According to DFT (PBEsol), a neutral Hf vacancy (site 2 of 2) in Hf4SnAsN2 (P-6m2) (32-atom cell, from the pure elements) (remark: doubtful) has a formation enthalpy of 2.11 eV.

According to DFT (r2SCAN), a (100) film of WCo3 (approximately 8 Å in thickness, {0001}-oriented with respect to the parent hexagonal axes) (remark: doubtful) has a vacuum work function of 5.01 eV.

At the PET-OMat-S (machine-learned potential) level, a Zr substitutional on Lu in LuCuPbSe3 (Cmcm) (substituted fraction x = 1/6) shows a substitution energy of 1.31 eV.

According to DFT (PBEsol), Ba4TeI4 (C2/m) has a softest optical mode frequency at q = 0 (negative if unstable) of 32.25 1/cm.

According to PBEsol+D3(BJ)+SOC, a sheet of Ga2SeS (R3m) (3-layer slab) has a calculated band gap Eg of 1.43 eV.

According to optB86b-vdW, a Sn substitutional on Cu in stannite Cu2CdSiTe4 (substituted fraction x = 1/8) has a calculated energy of the lowest unoccupied state relative to the highest occupied state of 0.000 eV.

According to hybrid DFT (HSE06), a Sr substitutional on Ca (site 3 of 3) in wollastonite-type calcium metagermanate (substituted fraction x = 1/6) has a calculated largest spacing between adjacent energy levels near the Fermi level of 5.404 eV and a calculated energy of the lowest unoccupied state relative to the highest occupied state of 5.404 eV.

According to hybrid DFT (HSE06), a Si substitutional on Ge (site 3 of 3) in Y2Pt3AlGe4 (P-4m2) (substituted fraction x = 1/16) has a substitution energy of -0.38 eV.